r²SCAN ΔSCF on HSE06 geometries gives an N atom (bonded to 3 Si at 1.68 to 1.87 Å; 0.0 Å from the defect's centre; 0.7 Å into the Si from the interface) at an N dangling bond (backed by two Si) (charge +1; 0.7 Å into the Si from the interface) in a stack of Si3N4 on Si(001) (remark: atoms' shifts narrowly missed their lab check; one small model of the interface; includes this model's interface dipole) a N 1s XPS peak shift toward higher binding energy from the average position inside the amorphous Si3N4 before the defect is introduced of 0.32 eV.
ωB97M-V/SMD//B3LYP-D4 predicts that the aqueous cleavage of the Si-O bond of Si-OH at a corner of the cage Si4O6, whose other corners bear H (a cluster model of SiO2) by HF2⁻ (3 further explicit waters, etchant at 1 mol/L, associative path) (remark: this method missed its lab check) has a Gibbs free energy of the reactant complex relative to the separated reactants at 25 °C of 13.9 kJ mol⁻¹, a ΔG‡(TS1) vs. separated reactants (Si–F formation + H transfer, 25 °C) of 32.4 kJ mol⁻¹, a Gibbs energy change from the separated reactants to the first intermediate (adduct) at 25 °C of 5.2 kJ mol⁻¹, a Gibbs free energy of TS2 (Si–O bond formation with H transfer) relative to the separated reactants at 25 °C of 18.6 kJ mol⁻¹, a relative free energy at 25 °C of the adduct formed as the second intermediate, with the sum of the isolated reactants set to zero of 3.9 kJ mol⁻¹ and a ΔG(TS3, Si–O cleavage + H transfer) vs. separated reactants at 25 °C of 18.5 kJ mol⁻¹.
PBE0-D3(BJ)//ωB97X-D3(BJ) predicts that gaseous AlOI (name: iodooxoaluminium) (remark: not checked against measurements) has a vertical IP of 9.65 eV, an adiabatic ionization potential of 9.41 eV, an electron affinity at the fixed neutral geometry of 1.05 eV, an adiabatic EA of 1.92 eV and a vertical detachment energy of the anion of 2.68 eV.
PBEsol ΔSCF on r²SCAN+rVV10 geometries predicts that a C atom (in C2H5Cl3Ta; bonded to 2 H, C and Ta) of the adsorbed product of the step O-TaCl4* + BEt3 → O-TaEtCl3* + BEt2Cl (earlier: TaCl5 binds at O-H and loses Cl as HCl) on α-cristobalite SiO2 (101) with silanol number αOH = 4.9 nm⁻² (single silanols) (surface concentration Γ = 0.61 nm⁻²) (remark: not checked against measurements; the product may have lower forms) has a core-level C 1s binding-energy shift (relative to C bonded to 3 H and C in gaseous BEt3) of -0.61 eV.